TASK gives C_O with added H near the a-HfO2/a-In3GaZn2O8 interface (d_int = 2.5 Å (in a-In3GaZn2O8, from interface #1)) (remark: one site in one model; one charge is only metastable; the glass itself may hold the carrier; the passivant doesn't stay bonded at the defect; includes a wider rearrangement of the stack; its depth differs with its charge; the same calculation in HSE06 missed its lab check) an ε(+5/+4) − E_VBM, a-In3GaZn2O8 of 2.23 eV and an ε(+3/+2) − E_VBM, a-In3GaZn2O8 of 2.43 eV.

TASK gives oxygen vacancy with incorporated nitrogen near the interface between amorphous Al2O3 and the amorphous In3GaZn2O8 beneath it (d_int = 2.6 Å (in a-In3GaZn2O8, from interface #1)) (remark: one site in one model; a metastable level in HSE06; the glass itself may hold the carrier; the defect moves or rebonds away from this site; includes a wider rearrangement of the stack; the same calculation in HSE06 missed its lab check) an ε(+4/+3) − E_VBM, a-In3GaZn2O8 of 1.36 eV and an ε(+3/+2) − E_VBM, a-In3GaZn2O8 of 0.90 eV.